First-principles data

Calculations on one impact of a neutral 25 eV Br atom on (2×1)-reconstructed silicon (100) surface with one bromine atom bonded to each dimer atom (incident along the normal, aimed at a point 0.1 Å from the highest Si atom, on a line that passes 0.77 Å from Br 2.1 Å above the top and 0.10 Å from Si at the top, slab at 0 K) with PBEsol on r²SCAN geometries (remark: not checked against measurements; one trajectory, not a mean) yield a permanent energy change from the Br impact (relaxed slab with the Br and any ejected species at rest, vs. untouched slab and free projectile) of 3.09 eV.
With PBEsol on r²SCAN geometries, we obtain for one impact of a neutral 25 eV Xe atom on Mo(110)(2×1)-O at half-monolayer coverage, threefold-hollow sites (incident along the normal, on a line that passes 0.97 Å from Mo 0.1 Å below the top and 1.70 Å from Mo at the top, slab at 0 K) (remark: not checked against measurements; one trajectory, not a mean) a total-energy difference, final state (relaxed slab, departed species at rest) minus initial state (undisturbed slab, free projectile) of 0.51 eV.
Calculations on one impact of a neutral 25 eV He atom on adsorbate-free W(100) (incident along the normal, on a line that passes 1.86 Å from W at the top and 1.99 Å from W at the top, slab at 0 K) with r²SCAN+rVV10 on r²SCAN geometries (remark: not checked against measurements; one trajectory, not a mean) yield a permanent energy change from the He impact (relaxed slab with the He and any ejected species at rest, vs. untouched slab and free projectile) of 6.14 eV.
Calculations on one impact of a neutral 15 eV Ar atom on pristine (100)-oriented Si0.5Ge0.5 surface with p(2×2)-ordered asymmetric dimers (incident along the normal, on a line that passes 0.80 Å from Ge at the top and 1.81 Å from Ge 1.5 Å below the top, slab at 0 K) with r²SCAN+rVV10 on r²SCAN geometries (remark: not checked against measurements; one trajectory, not a mean) yield a total-energy difference, final state (relaxed slab, departed species at rest) minus initial state (undisturbed slab, free projectile) of 0.34 eV.